First-principles data

| compound | case | functional | remark | segregation energy from a substitutional site in bulk TiSi2 (negative if bound) [eV] |
|---|---|---|---|---|
| Ta substituting for Ti at the (011) twin boundary in C54 TiSi2 | substituting on the most open Ti site, one solute atom per 1.13 nm², with a the shortest axis and c the longest | r²SCAN | not checked against measurements | 0.10 |